We ran rev-vdW-DF2//r²SCAN+rVV10 on the reaction O-H* + Si2H6 → O-SiH2(SiH3)* + H2 (first ligand exchange) on (101)-oriented alpha-cristobalite SiO2 with a silanol number of 4.9 OH/nm2 (all single silanols) (1.63 nm² cell) (remark: not checked against measurements) and found that its reactant adsorption energy (negative if bound) is -0.33 eV, its ΔE from infinitely separated reactants to infinitely separated products is -0.91 eV, its E(adsorbed products before desorption) − E(separated reactants) is -0.96 eV and its energy required to desorb the gaseous product is 0.05 eV.
We ran HSE06-D3(BJ)//r²SCAN+rVV10 on the reaction Si-H* + ZrCp(NMe2)3 → Si-Zr(C5H5)(NMe2)2* + HNMe2 (ligand exchange on a hydrogen-ended surface) on Si(100) (2×1) surface with two H per dimer, one on each dimer atom (1.18 nm² cell) (remark: not checked against measurements) and found that its adsorption energy before reaction (negative if bound) is -0.81 eV, its reaction energy after desorption of the gaseous product, relative to the separated reactants is -0.57 eV, its energy of reaction from isolated reactants to adsorbed products, before any product desorbs is -0.91 eV and its ΔE_des of the gaseous product is 0.35 eV.
When the etch step (*Ge)(*GeCl)(*Si)SiCl + Cl2(g) → (*GeCl)(*Si)SiCl2 + *GeCl (Cl2 breaking the Si-Ge back bond) on Si0.5Ge0.5(100)-(2×1), with one Cl on each dimer atom (1.22 nm² cell) is calculated with RPBE//r²SCAN+rVV10 (remark: not checked against measurements; one random arrangement of the alloy), the adsorption energy before reaction (negative if bound) is 0.12 eV and the reaction energy ΔE_r from the isolated reactants to the product is -0.09 eV.
When the reaction Si2H6(g) → Si2H5* + H* (dissociative adsorption) at the two atoms of one dimer (bare Ge and bare Ge) on biaxially strained (−3.0%) clean Ge(001)-(2×1) (2.41 nm² cell) is calculated with HSE06-D3(BJ)//r²SCAN+rVV10 (remark: not checked against measurements), the adsorption energy before reaction (negative if bound) is -0.76 eV and the overall reaction energy, from the separated reactants to the product is -1.93 eV.